Computed values

- gas-phase dissociation InCl2(iPr-amd) → InCl(iPr-amd) + Cl, iPr-amd: N,N'-diisopropylacetamidinato: B2GP-PLYP-D3(BJ)//ωB97X-D3(BJ) (remark: not checked against measurements) energy required to break the bond at T = 0 K 4.06 eV
- gas-phase dissociation YH(NEtMe)2 → Y(NEtMe)2 + H: B2GP-PLYP-D3(BJ)//ωB97X-D3(BJ) (remark: not checked against measurements) energy required to break the bond at T = 0 K 2.97 eV